DFT results

Np2Rh2Sn (P4/mbm)
functional: DFT (PBEsol)
transverse sound velocity vt of the polycrystalline aggregate: 1.582 km/s
θD from elastic constants: 196.6 K